| crystal | symmetry | case | theory | remark | result |
|---|---|---|---|---|---|
| surface reaction SiHCl3* → SiCl3* + H* on silicon-terminated NbSi2(10-12) precovered with 3.9 CH3O/nm² | - | 1.53 nm² cell | harmonic transition-state theory on optB88-vdW//rev-vdW-DF2 | the same calculation in rev-vdW-DF2 missed its lab check on clean surfaces' barriers; the saddle is mainly another motion than the bond's breaking; may be too fast, as any rise to the separated fragments isn't counted | decadic logarithm of the reactive sticking coefficient at 300 °C in the absence of blocking by the layer -0.7 |
| an isolated pair of neutral Lu and Pb atoms | - | lowest electronic state found, head-on collision, by centre-of-mass energy | scalar-relativistic ωB97M-V | not checked against measurements; lacks spin-orbit coupling, which matters here | distance of closest approach r0 at E = 1 eV 2.217 Å; distance of closest approach r0 at E = 3 eV 2.088 Å; distance of closest approach r0 at E = 10 eV 1.853 Å; distance of closest approach r0 at E = 30 eV 1.586 Å; distance of closest approach r0 at E = 100 eV 1.283 Å |
| wurtzite GaN | - | defect pair of a fluorine atom occupying a nitrogen lattice site and a manganese atom occupying a gallium lattice site, net spin 4 μB at charge 0 and 5 μB at charge -1 | r2SCAN meta-GGA | one charge is never the lowest (negative U); may be a broken-symmetry spin state; it has rearranged away from the named sites; from an extrapolated curve; such values missed their lab check | ΔE_rel at q = -1, initial geometry q = 0 0.93 eV; Huang–Rhys factor S for relaxation in charge state -1 from the geometry of charge state 0 40 |
| gaseous Ir(O)H2 | - | name: dihydridooxoiridium | binary-encounter-Bethe (BEB) theory on G0W0 levels//ωB97X-D3(BJ) | not checked against measurements | maximum of the total ionization cross section σ_ion(E) for electron collisions 8.60 Å²; peak position of the electron-impact ionization cross section 78 eV |
| gaseous ScCl(NMe2) | - | name: chloro(dimethylamido)scandium | ωB97M-V//ωB97X-D3(BJ) | not checked against measurements | adiabatic electron affinity 0.93 eV |
| the reaction MoOF4* → MoOF3* + F* on Mo(321) | - | - | optB88-vdW//rev-vdW-DF2 | the same calculation in rev-vdW-DF2 missed its lab check; it probably has a faster way to split; no saddle, as the path falls straight to the products; further bonds break past the saddle | barrier along the proposed path, relative to the adsorbed reactant 0.02 eV; E_max(proposed path) − E(gas-phase reactant) -4.44 eV |
| reaction of ClO⁻ with SiH(OH)-Si in aqueous solution (Si-Si bond oxidation, (100)-like edge of a Si10 cage cluster capped with H) | - | 3 further explicit waters, etchant at 1 mol/L, multistep oxidation | ωB97M-V/SMD//B3LYP-D4 | this method missed its lab check; only the oxidant's O transfer was searched, and its Cl transfer may be much faster | gas-phase electronic contribution to the activation free energy at 25 °C -113.8 kJ/mol; continuum solvation contribution to ΔG‡ at 25 °C 76.1 kJ/mol; ZPE correction to the activation free energy at 25 °C 12.1 kJ/mol; thermal enthalpy term ΔH‡_therm of the Gibbs energy of activation at 25 °C -3.2 kJ/mol; entropic contribution (−TΔS‡) to the Gibbs free energy of activation at 25 °C 66.0 kJ/mol |
| hexagonal La2O3 | P-3m1, no. 164 | defect pair of a hafnium atom occupying a lanthanum lattice site and a strontium atom occupying a lanthanum lattice site, charge +1, spin 1/2, about C1 symmetry, nucleus: La with 7 O at 2.34 to 2.77 Å, 2.67 Å from the atom with the most spin | HSE06 hybrid DFT | a lower, rearranged state exists | net unpaired spin inside the atomic Voronoi polyhedron -0.004 electrons; integrated d spin density inside the atomic PAW sphere -0.002 electrons |